Simulation summary

According to r²SCAN, PbMnF₆ [R3̄m] has an electron effective mass m* of 0.89 m_0.
At the AK13 level, Ga₃BP₃Sb [Amm2] shows an electron effective mass m* of 0.27 m_0.
According to PBEsol, SrCa₂Mg₆Sb₆ [P3̄1m] has an electron effective mass m* of 0.29 m_0.
At the r²SCAN level, PbSn₂S₂Se [Cmc2₁] shows an electron effective mass m* of 0.29 m_0.
According to AM05, Mg₃BN₃ (magnesium boron nitride) [P6₃/m] has an electron effective mass m* of 0.32 m_0.
At the PBEsol level, CdZn3Se2STe [Cm] shows an electron effective mass m* of 0.09 m_0.
At the N12 level, CsRbPdCl₄ [Pmmm] (remark: doubtful) shows an electron effective mass m* of 1.68 m_0.
According to WC, Mg₄HgSeTe₄ [I4̄] has an electron effective mass m* of 0.15 m_0.
According to r²SCAN, ordered RbI₀.₅Cl₀.₅ [Amm2] has an electron effective mass m* of 0.39 m_0.
At the r²SCAN level, MgZnSeTe [Cc] shows an electron effective mass m* of 0.17 m_0.
At the r²SCAN level, InGaAl2Sb4 [P-4m2] (remark: doubtful: two programs disagree under PBEsol) shows an electron effective mass m* of 0.13 m_0.
At the r²SCAN level, ZnCdHfO4 [Amm2] shows an electron effective mass m* of 0.30 m_0.
At the LDA level, Hf₂CN₄ [P3̄m1] shows an electron effective mass m* of 1.16 m_0.
According to LDA, CaGeTe₂ [R3̄m] (remark: doubtful) has an electron effective mass m* of 0.21 m_0.
According to PBEsol+D3(BJ), AlGaSnI6 [R3] (remark: doubtful) has an electron effective mass m* of 0.69 m_0.
At the PBEsol level, CaLaZnSbO₆ [Cm] shows an electron effective mass m* of 0.44 m_0.
At the PBEsol level, Na₂MgZnAs₂ [P4̄m2] shows an electron effective mass m* of 0.03 m_0.
At the r²SCAN level, Y₂ScAlN₄ [R3m] shows an electron effective mass m* of 0.28 m_0.
At the GAM level, ordered Mg₀.₇₅Hg₀.₂₅S [P4̄3m] shows an electron effective mass m* of 0.24 m_0.
According to r²SCAN, AuTaF₆ [P4₂/mcm] has an electron effective mass m* of 0.71 m_0.
At the PBEsol level, LaScGe₂O₇ [C2] shows an electron effective mass m* of 0.49 m_0.
According to HSE06, K₂Tl₃InCl₆ [C2] (remark: doubtful) has an electron effective mass m* of 0.54 m_0.
According to rSCAN, NbRuAs [F-43m] has an electron effective mass m* of 0.30 m_0.
According to BLYP, GaAlB2N4 [R3m] has an electron effective mass m* of 0.45 m_0.